First-principles data

an NbOI2-type monolayer of NbOClBr (Cl and Br on alternate bridges, with the metals paired across Cl), uniform polarization reversal at fixed lattice by DFT-r2SCAN (remark: not checked against measurements) -> switching barrier 27.95 meV per 8-atom cell